Co3AgCu2Au2 (R3m) was studied in HSE06, where its theoretical band-gap energy equals 0.00 eV.
Pt3O4 (Pm-3n) (-1.5% uniaxial strain along [001]) was studied in HSE06, where its theoretical band-gap energy equals 0.00 eV.
Hf2CoNiSi2Ge2 (P1) (P1 atomic arrangement with 50% mixed pairs) was studied in r2SCAN, where its average DOS within approximately ±0.4 eV of the Fermi level equals 0.354 states/eV per atom and its relative energy vs. the Pm ordering with 75% heteroatomic pairs equals 2.168 meV atom⁻¹.
Ti2NiSi2 (P4/mbm) was studied in r2SCAN, where its average DOS within approximately ±0.2 eV of the Fermi level equals 0.528 states/eV per atom.